Calculated properties

pristine NiSi(010) in the Pnma setting with b as the smallest lattice parameter, surface Ni atom (bonded to 4 Si, and to C of the adsorbate; 0.3 Å above the adsorbate-free surface's top heavy atom) beside intact adsorbed CO, adsorbate coverage of 0.89 per nm² by PBEsol ΔSCF on r2SCAN+rVV10 geometries (remark: its lab check passed, but had no case like this; the thin slab distorts; the surface is metastable, as it has a lower form) => core-level Ni 2p3/2 binding-energy shift (relative to the substrate's own line) -0.03 eV